Simulation summary

1. Ca2 Cr1 O6 Re1 [Fm-3m, No. 225]: PBE+U net magnetic moment μ 0.10 μB/atom
2. MgMnSe2 [Cm]: revPBE net magnetic moment μ 1.25 μB/atom
3. Bi2 Mn1 Se2 Te2 [R3m, No. 160], biaxial ε_∥ = -1%, (0001) plane: PBE+D3(BJ) net magnetic moment μ 0.71 μB/atom
4. cubic CaRuO3 [Pm-3m], on the lattice of SrRuO3: PBE+rVV10L net magnetic moment μ 0.40 μB/atom
5. Ag2 Co1 Cu1 [R3m, No. 160], uniaxial [0001] strain of -3%: DFT (PBE) net magnetic moment μ 0.41 μB/atom
6. Co1 Cu1 [Pm-3m, No. 221]: DFT-LDA net magnetic moment μ 0.72 μB/atom
7. cubic double perovskite Ba2CaOsO6: DFT (PBE) net magnetic moment μ 0.20 μB/atom
8. Cr1 O6 Pb2 Tl2 [I4/mmm, No. 139], keeping the Tl2Pb2CuO6 lattice: PBE+rVV10L+U net magnetic moment μ 0.17 μB/atom
9. La2FeScO6 [P4/mmm], at 5 GPa: AM05 net magnetic moment μ 0.24 μB/atom
10. B2 CoFe [Pm-3m], at 3 GPa: DFT (PBEsol) net magnetic moment μ 2.24 μB/atom [measured: CoFe (Pm-3m) at ambient pressure: saturation moment per atom 2.5 μB (0 K)]
11. Fe1 H2 Mn1 O4 [Pmc21, No. 26]: DFT (PBEsol) net magnetic moment μ 0.13 μB/atom
12. VO2 [Imma], spins ferromagnetic: DFT-LDA net magnetic moment μ 0.33 μB/atom